Co3Fe13 [P4/mmm] was studied in r2SCAN, where its shear modulus equals 89 GPa and its Young's modulus of elasticity equals 232 GPa.
magnesium thioaluminate [R-3m] was studied in r²SCAN+rVV10, where its shear modulus equals 24 GPa and its Young's modulus of elasticity equals 60 GPa.
Within r²SCAN+rVV10, Al11NO15 [P1] is found to have a shear modulus of 128 GPa and a Young's modulus of elasticity of 323 GPa.
Within r²SCAN+U, NdScO3 [Pnma] is found to have a shear modulus of 88 GPa and a Young's modulus of elasticity of 227 GPa.
Ni4Ir3 [I4/mmm] was studied in r2SCAN, where its shear modulus equals 135 GPa and its Young's modulus of elasticity equals 345 GPa.
Within r2SCAN, Cu3Si [P63/mmc] is found to have a shear modulus of 62 GPa and a Young's modulus of elasticity of 166 GPa.
B4Mo3Ti3 [Amm2] was studied in r2SCAN, where its shear modulus equals 193.1 GPa and its Young's modulus of elasticity equals 462 GPa.
GaLu6Ni2 [Immm] was studied in r2SCAN, where its shear modulus equals 35 GPa and its Young's modulus of elasticity equals 89 GPa.
Within r2SCAN, Ba3O7Sc2 [I4/mmm] is found to have a shear modulus of 46 GPa and a Young's modulus of elasticity of 121 GPa.
Within r2SCAN, Fe7Ga [I4/mmm] is found to have a shear modulus of 60 GPa and a Young's modulus of elasticity of 160 GPa.
Rh8V [I4/mmm] was studied in r2SCAN, where its shear modulus equals 157 GPa and its Young's modulus of elasticity equals 396 GPa.
MnFe2Co [I4/mmm] was studied in r2SCAN, where its shear modulus equals 85 GPa and its Young's modulus of elasticity equals 216 GPa.
palmierite-type Ba3Nb2O8 [R-3m] was studied in r2SCAN, where its shear modulus equals 28 GPa and its Young's modulus of elasticity equals 73 GPa.
Al4Mn3O12Y [Im-3] was studied in r²SCAN+U, where its shear modulus equals 149 GPa and its Young's modulus of elasticity equals 368 GPa.
GeNTi6 [R-3m] was studied in r2SCAN, where its shear modulus equals 70 GPa and its Young's modulus of elasticity equals 182 GPa.
Within r2SCAN, Pb2SnSrTe4 [R-3m] is found to have a shear modulus of 25 GPa and a Young's modulus of elasticity of 62 GPa.
Ca4Li2O13Si4 [P-1] was studied in r2SCAN, where its shear modulus equals 50 GPa and its Young's modulus of elasticity equals 125 GPa.
silver(III) oxide [Fdd2] was studied in r2SCAN, where its shear modulus equals 39 GPa and its Young's modulus of elasticity equals 102 GPa.
Within r²SCAN+rVV10, BaSiTe3 [P-1] is found to have a shear modulus of 11 GPa and a Young's modulus of elasticity of 27 GPa.
Within r²SCAN+rVV10, BaP3 [C2/m] is found to have a shear modulus of 28 GPa and a Young's modulus of elasticity of 72 GPa.
Ca6FeRh3O12 [R32] was studied in r²SCAN+U, where its shear modulus equals 65 GPa and its Young's modulus of elasticity equals 168 GPa.
iron monoaluminide [P4/mmm] was studied in r2SCAN, where its shear modulus equals 82.2 GPa and its Young's modulus of elasticity equals 206 GPa. Experimentally, FeAl (ordered bcc, Pm-3m) has a Young's modulus of 263 GPa.
Within r2SCAN, AgCo6Y12 [Im-3] is found to have a shear modulus of 24 GPa and a Young's modulus of elasticity of 61 GPa.
Within r2SCAN, S2Sc4Zn [Cmcm] is found to have a shear modulus of 46 GPa and a Young's modulus of elasticity of 117 GPa.